crystal  symmetry  functional  result
Co5Al3 intermetallic  #65  DFT (r2SCAN)  mean Bader basin volume (Co) 15.1 Å³; mean Bader basin volume (Al) 5.3 Å³
C8H9NO6  #7  r2SCAN+rVV10  distance to the next valence band 0.00 eV
C13H12MnN8  #2  r2SCAN+rVV10  shear modulus 4.1 GPa; Young's modulus 11.0 GPa; Poisson ratio 0.34; density 1.64 g/cm³; hydrostatic bulk modulus 9.2 GPa; universal anisotropy index 3.3
SrCa7Mn7TiO24  #160  hybrid DFT (HSE06)  calculated band gap 2.0 eV
Nb2Mn3Ru intermetallic  #12  DFT (r2SCAN)  resistivity times mean free path along worst axis 27.0 ×10⁻¹⁶ Ω m²
Mg4Cu2Ga5 intermetallic  #10  DFT (r2SCAN)  formation energy -0.1 eV/atom
NiCuGaAl  F-43m  DFT (r2SCAN)  bulk modulus 157 GPa
copper gallium phosphide Cu4GaP10  #160  DFT (r2SCAN)  mean Bader charge (Cu) 0.22 e; mean Bader charge (Ga) 0.57 e; mean Bader charge (P) -0.15 e
C6H2N6O2  #14  r2SCAN+rVV10  hole mass (at 24° from [101]) 3.1 m_e; hole mass (along b) 17 m_e; hole mass (at 4° from [10−1]) 28 m_e
Mn2Zn6Ge  C2/m  DFT (r2SCAN)  largest spin moment within a sphere 3.62 μB
Rb3GdSi2O7  P63/mmc  DFT (r2SCAN)  electron mass (in the ab plane) 0.60 m_e; electron mass (along c) 0.50 m_e
ordered Hg0.5Cd0.5S  #62  r2SCAN+rVV10  hole mass (along b) 0.29 m_e; hole mass (along c) 1.4 m_e; hole mass (along a) 4.9 m_e
Mg2Ni2Al  Immm  DFT (r2SCAN)  quadrupole coupling size (Ni) 13.9 MHz; highest NQR line (Ni) 7.38 MHz; field gradient Vzz (Al) 4.63 ×10²¹ V/m²; field gradient's asymmetry (Al) 0.61; quadrupole coupling size (Al) 16.4 MHz; highest NQR line (Al) 4.63 MHz
AgZn intermetallic  #141  DFT (r2SCAN)  states at the Fermi level 0.21 per eV per atom
C4H4IN3  #64  r2SCAN+rVV10  electrons per atom (filled shells, C 2p) 2.3; band centre from the valence band top (filled shells, C 2p) -5.59 eV; electrons per atom (filled shells, H 1s) 0.6; band centre from the valence band top (filled shells, H 1s) -6.70 eV; electrons per atom (filled shells, N 2p) 3.6; band centre from the valence band top (filled shells, N 2p) -4.35 eV
C9H6CoN8O2  #5  r2SCAN+rVV10  bulk modulus 30 GPa
Hf3NiRhAuAl3  #174  DFT (r2SCAN)  electrons per atom (filled shells, Hf 5d) 3.0; band centre from the Fermi level (filled shells, Hf 5d) -2.80 eV; electrons per atom (filled shells, Ni 3d) 8.9; band centre from the Fermi level (filled shells, Ni 3d) -2.53 eV; electrons per atom (filled shells, Rh 4d) 8.2; band centre from the Fermi level (filled shells, Rh 4d) -3.49 eV
ordered BI2Br  #6  r2SCAN+SOC  r2SCAN gap with the coupling 2.77 eV
V2Mn intermetallic  #63  DFT (r2SCAN)  reflectance (450 nm) 55 %; reflectance (550 nm) 57 %; reflectance (633 nm) 60 %; reflectance (650 nm) 60 %
copper nickel oxide Cu2NiO4  #43  r2SCAN+U  volume 10 Å³/atom
Ag2ZnGa2 intermetallic  #36  DFT (r2SCAN)  states at the Fermi level per eV per atom of its element (Ag 4d) 0.048; states at the Fermi level per eV per atom of its element (Zn 3d) 0.007; states at the Fermi level per eV per atom of its element (Ga 4s) 0.074; states at the Fermi level per eV per atom of its element (Ga 4p) 0.30
Zr4Zn3 intermetallic  #191  DFT (r2SCAN)  log moment slope with log volume 3.62; hydrostatic bulk modulus 103 GPa
Ba2Sr8Mg intermetallic  #123  DFT (r2SCAN)  states at the Fermi level per eV per atom of its element (Ba 5d) 0.28; states at the Fermi level per eV per atom of its element (Sr 4d) 0.39
ScZr2Ni3 intermetallic  #123  DFT (r2SCAN)  absorption of a small sphere in water (400 to 700 nm) 17 μm²/μm³; absorption of a small sphere in water (700 to 1350 nm) 8.0 μm²/μm³